DFT (r2SCAN) gives BaAu3Ga4 (P4/mmm) a 5p-projected electron count per Ba site in the occupied bands of 6.0, an occupied Ba 5p band centre relative to E$_F$ of -13.55 eV, a 5d-projected electron count per Au site in the occupied bands of 9.6, an occupied Au 5d band centre relative to E$_F$ of -5.13 eV, a 4s-projected electron count per Ga site in the occupied bands of 1.4 and an occupied Ga 4s band centre relative to E$_F$ of -6.04 eV.